DFT results

With r2SCAN meta-GGA, we obtain for Y6Zn2AlIn3 [I4mm] an E_form of -0.5 eV per atom. With vdW-DF2, we obtain for Ba2AsCl [P4/mmm] an E_form of -2.0 eV per atom. Calculations on BaRh2Ga [R-3m] with HSE06 hybrid DFT yield an E_form of -0.6 eV per atom. Calculations on In3GaAs2Sb2 [Pmm2] with r2SCAN+D4 yield an E_form of -0.3 eV per atom. Calculations on Al2PAs [I-42d] with DFT (PBEsol) yield an E_form of -0.5 eV per atom. With r2SCAN meta-GGA, we obtain for Sr2AgGa [Amm2] an E_form of -0.3 eV per atom. Calculations on LaYRu2Si2 [P4mm] with DFT (PBEsol) yield an E_form of -0.8 eV per atom. With PBEsol+D3(BJ), we obtain for MgZn6Se7 [R3m] (remark: doubtful: it includes the strain energy of another functional's geometry) an E_form of -0.6 eV per atom.